Simulation summary

| Crystal | Symmetry | Case | Theory | Result |
|---|---|---|---|---|
| Nb3Cu2Tl2 | P4/mmm | - | r2SCAN+U | total magnetic moment per atom 0.00 μ_B/atom |
| GaVO4 | Cmcm | ion: H, by: interstitial, directions: 1 | a learned potential (on structures that it relaxed and DFT didn't) | ML-potential diffusion barrier for interstitial hydrogen along the most favourable path 0.39 eV |